PBEsol predicts that Sn4CuAu2Co (P2/m, #10) has a N(E) within ~0.4 eV of E_F of 0.485 states/eV per atom.
WC predicts that NiZn5Se8 (F-43m, #216) has a N(E) within ~0.4 eV of E_F of 0.720 states/eV per atom.
r2SCAN predicts that a substitutional Nb impurity at the Sc site (site 3 of 3) in Cu4Sc3Y (P4/mmm, #123) (1 of 12 replaced) (remark: doubtful: the average over energy may be far from the value at the Fermi level itself, and can even change the other way) has a N(E) within ~0.4 eV of E_F of 0.718 states/eV per atom.
r2SCAN gives a substitutional Cl impurity at the Se site (site 2 of 6) in TaZrHfSe6 (P3m1, #156) (1 of 24 replaced) a N(E) within ~0.4 eV of E_F of 0.336 states/eV per atom.
SG4 gives InAgAuPd (I-4m2, #119) a N(E) within ~0.4 eV of E_F of 0.357 states/eV per atom.
HSE06 gives Bi2InAu3 (Cmcm, #63) a N(E) within ~0.4 eV of E_F of 0.315 states/eV per atom.
N12 gives a neutral vanadium-on-Nb antisite defect in NbTa3VC5 (R3m, #160) (40-atom simulation cell) a N(E) within ~0.4 eV of E_F of 0.404 states/eV per atom.
HSEsol predicts that Al substituting for Mg in CaMgGa2 (P4/mmm) (1 in 8) has a N(E) within ~0.4 eV of E_F of 0.284 states/eV per atom.
PBEsol+SOC gives Y3CeS6 (P21/m, #11) a N(E) within ~0.4 eV of E_F of 0.758 states/eV per atom, a maximum site-projected spin moment of 0.754 Bohr magnetons and a magnitude of the largest atomic orbital magnetic moment of 0.730 Bohr magnetons.
r²SCAN+D3(BJ) predicts that a substitutional N impurity at the O site (next to 2 W) in WIrO5 (Amm2, #38) (10% N-doped) has a N(E) within ~0.4 eV of E_F of 0.192 states/eV per atom.
optB88-vdW gives a substitutional Au impurity at the Hg site in HgCdOSe (Pca21, #29) (1 of 8 replaced) a N(E) within ~0.4 eV of E_F of 0.169 states/eV per atom.
PBEsol gives a neutral Ge-on-Ir antisite defect in Ir3Sc3BGe2 (P31m, #157) (27-atom simulation cell) a N(E) within ~0.4 eV of E_F of 0.346 states/eV per atom.